Formula, Symmetry, System, Functional, Remark, Result
orthorhombic ScZr5Rh6, Cmmm, "(010) slab, 6.9 Å thick film", r2SCAN+SOC, -, WF 4.00 eV
TiSi3O8, P3, "S substituting for O (site 3 of 4), 1 in 24", r2SCAN meta-GGA, -, substitution energy 3.29 eV
tetragonal AuGaSe2, P42/m, "(101) slab, 4.4 Å thick film", DFT-LDA, -, conduction band minimum below the vacuum level 3.79 eV
FePt2, I41/amd, -, PBEsol+SOC, -, magnetization M 1.18 Bohr magnetons per atom
tetragonal SrPd2ZnGa, I-4m2, "neutral missing palladium atom (v_Pd), 25 atoms per supercell", r2SCAN+SOC, -, density of states within about 0.4 eV of the Fermi energy 0.427 states/eV per atom
Ti3InAl2, P4/mmm, "(110) surface, 4.0 Å film", HSE06 hybrid DFT, -, WF 4.00 eV
tetragonal Sr2Cu4GeP3, P-4m2, "antimony incorporated on the phosphorus sublattice (Sb_P) (4-fold site), 1/12 substitution", HISS, -, density of states within about 0.4 eV of the Fermi energy 0.227 states/eV per atom
In5Ga3As8, R3, -, r2SCAN0, "doubtful: the k-mesh, or the interpolation on it, may be too coarse", computed widest gap in the density of states around E_F 0.906 eV; computed electronic gap between occupied and empty levels 0.906 eV
Ni3AuO, Pm-3m, "Fe substituting for Au, 1 in 7", r2SCAN meta-GGA, -, lattice constant a 3.829 angstrom; average of the 12 shortest interatomic distances from the doping site 2.636 angstrom; lattice volume change on a per-atom basis -0.197 %
tetragonal Nb6MoRu, I4/mmm, -, HSE06 hybrid DFT, -, density of states within about 0.4 eV of the Fermi energy 0.572 states/eV per atom
beta-Ti3Au, Pm-3n, "In substituting for Ti, 1 in 24", SevenNet-l3i5 (machine-learned potential), -, substitution energy 0.38 eV
orthorhombic Ti6Co5Cu, Immm, "(001) slab, 6.3 Å thick film", DFT (PBEsol), -, E_surf 2.07 J m⁻²
Ca2RhGeSn, C2/m, -, BLYP, -, density of states within about 0.4 eV of the Fermi energy 0.475 states/eV per atom
trigonal BaBi2O6, P-31m, "sulfur incorporated on the oxygen sublattice (S_O), 1/18 substitution", r2SCAN+D3(BJ)-ATM, -, substitution energy 1.73 eV
monoclinic MgHf2S4, C2/m, "(001) slab, 16.4 Å thick film", DFT (PBEsol), -, E_surf 1.69 J m⁻²
orthorhombic SrGaP, Pnma, "tellurium incorporated on the phosphorus sublattice (Te_P), 1/8 substitution", HSE06 hybrid DFT, -, computed electronic gap between occupied and empty levels 0.000 eV